Q: What does r2SCAN give for an H atom (of a hydroxyl; nearest O at 0.981 and 2.11 Å; its O has In at 2.19 Å (which has 6 O), In at 2.20 Å (6 O), Zn at 2.27 Å (4 O)) at interstitial H (charge +1; as a hydroxyl; nearest metals In at 2.6 Å, In at 2.6 Å, Zn at 2.8 Å, Ga at 3.0 Å and Ga at 3.0 Å) in InGaZnO4 in a low-density amorphous state at 5.53 g/cm³ (remark: such values missed their lab check, which had only other elements; a learned potential made the glass)?
A: The nuclear quadrupole coupling constant C_Q of ²H is 0.252 MHz and the asymmetry parameter of the nuclear quadrupole interaction is 0.05.